Simulation summary

At the HSE06 level, a neutral O vacancy (site 1 of 3) in Mg3ZnO4 in Imm2 (32-atom cell) shows a calculated widest gap near the Fermi level of 2.987 eV and a calculated gap between filled and empty levels of 2.987 eV.